{"compound": "baddeleyite-type HfO2", "system": "C_{O}–C_{O}, O site (4 × Hf, 2.14–2.25 Å) + O site (3 × Hf, 2.04–2.14 Å), q = -2", "method": "r²SCAN", "remark": "such values missed their lab check, which had only other elements; the frozen core may make Hf's shifts 10 to 20% too large", "initial-state ΔE_B(Hf 4f), defective minus perfect crystal, for a single atom 2.0 Å from the defect centre (lower signed value of 2 site types there) [eV]": -1.62, "Hf 4f BE(defective) − BE(pristine), initial state only, single atom, higher-valued of 2 kinds of site at 2.0 Å from the defect centre [eV]": -1.32, "initial-state ΔBE(Hf 4f) vs. defect-free crystal (single atom at r = 2.4 Å from defect center) [eV]": -0.64, "initial-state ΔBE(Hf 4f) vs. defect-free crystal (single atom at r = 2.8 Å from defect center) [eV]": -0.75, "initial-state ΔBE(Hf 4f) vs. defect-free crystal (single atom at r = 2.9 Å from defect center) [eV]": -0.45}